First-principles data

[DFT (r2SCAN)] Rb2AuF (Cmcm, #63): energy of formation = -1.53 eV per atom